First-principles data

According to rigid-ion Morse (force field), Li2O in Fm-3m (-2% biaxial strain in the (111) plane) has a lowest zone-centre optic mode frequency (negative when imaginary) of 504.1 cm⁻¹.
According to DFT-PBEsol, Co3Pd in Imm2 (↑↓↑↓ spin stacking of (100) planes) has a magnetic moment per atom of 0.00 Bohr magnetons per atom.